Simulation summary

* Si(100)-2×1 slab with one NH2 on every dimer atom on one side of the row and one H on every dimer atom on the other, reaction N-H* + SiH(NMe2)3 → N-SiH(NMe2)2* + HNMe2 (first ligand exchange), 1.18 nm² supercell: HSE06-D3(BJ)//r2SCAN+rVV10 with a ωB97M-V cluster correction (remark: not checked against measurements) ΔE_ads of the pre-reaction complex (negative when bound) -0.66 eV, reaction energy from separated reactants to separated products -0.52 eV, net energy change for adsorption plus surface reaction, starting from separated reactants and excluding product desorption -0.85 eV, ΔE_des (gaseous product) 0.33 eV
* SiO2(101) surface (α-cristobalite) bearing 4.9 OH/nm² as single silanols, reaction O-H* + Sb(OEt)3 → O-Sb(OEt)2* + EtOH (first ligand exchange), 1.63 nm² surface cell: ωB97M-V//r2SCAN+rVV10 (remark: not checked against measurements) adsorption energy of the reactant before it reacts (negative values mean binding) -1.31 eV, reaction energy from separated reactants to separated products -0.78 eV, reaction energy from separated reactants to separated products, best site found -1.02 eV, E_rxn with the gaseous product still adsorbed, relative to the separated reactants -1.64 eV, energy required to desorb the gaseous product 0.86 eV